Simulation summary

K5Bi2Sb2 [C2/m] by r2SCAN+rVV10 -> mass per unit volume 3.94 g/cm^3, signed distance to the hull of all other phases (positive above) 4 meV per atom, atomisation energy per atom 2.22 eV atom⁻¹, total density of states (TDOS) at E_F 0.22 per eV per atom